{"compound": "the reaction H2* → 2 H* on Si-terminated C54-TiSi2(111) precovered with 10.3 Cl per nm²", "system": "1.36 nm² cell", "method": "r2SCAN+rVV10//rev-vdW-DF2", "remark": "the same calculation in rev-vdW-DF2 missed its lab check on clean surfaces' barriers; the surface itself rearranges; the layer rearranges into a lower form than its reference; an adsorbed state may be short-lived; the layer has a lower arrangement that the search missed; the barrier may be far too high, as the path may not begin at the reactant's lowest pose; counts from the reactant's rearranged layer; the top may be too high, as its layer is in a higher form than the reactant's; may include a further rebuilding of the surface", "activation barrier from the adsorbed reactant [eV]": 0.42}
{"compound": "4H-SiC", "system": "S replacing C, 4H polytype, charge +1, spin 1/2, on the hexagonal site of C, about Cs symmetry, nucleus: C with 4 Si at 1.88 to 1.90 Å, 4.46 Å from the atom with the most spin, mean of 3 alike", "method": "r2SCAN on HSE06 geometries", "net spin on the atom (in its Voronoi cell) [electrons]": 0.012}
{"compound": "low-cristobalite SiO2(101) (single-silanol coverage: 4.9 nm⁻²)", "system": "band of the rock of CH3 bonded to Si (the highest in wavenumber of 3 such; 3 modes per cell) at the reacting site before the step O-SiMe3* + MoO2Cl2 → O-MoO2Cl* + SiMe3Cl (earlier: SiMe3(NMe2) binds at O-H and loses NMe2 as HNMe2), cell covering 1.6 square nanometres", "method": "r2SCAN+rVV10", "remark": "such values missed their lab check in r2SCAN+rVV10", "harmonic wavenumber of the band's lowest mode [cm-1]": 852, "harmonic wavenumber of the band's highest mode [cm-1]": 875, "harmonic wavenumber (as seen by a field normal to the surface) [cm-1]": 875, "harmonic wavenumber (as seen by a field parallel to the surface) [cm-1]": 855}
{"compound": "HfO2", "system": "recoiling Hf atom, monoclinic baddeleyite structure, axes a < b < c, β = 99°, bonded to 7 O, 192-atom cell at 0 K, kicked along [-0.6 -0.44 1], 25° from pointing at a bonded neighbour, on a line that passes 0.9 Å from the O atom 2.0 Å ahead, one trajectory after a recoil of 17.2 eV", "method": "r2SCAN molecular dynamics", "remark": "may be off, as a trajectory didn't conserve energy well", "potential energy over the perfect crystal's (at 10.55 fs) [eV]": 2.13, "potential energy over the perfect crystal's (at 13.35 fs) [eV]": 3.22, "potential energy over the perfect crystal's (at 19.43 fs) [eV]": 5.29, "potential energy over the perfect crystal's (at 28.18 fs) [eV]": 8.23, "potential energy over the perfect crystal's (at 42.31 fs) [eV]": 10.47, "potential energy over the perfect crystal's (at 61.06 fs) [eV]": 10.86}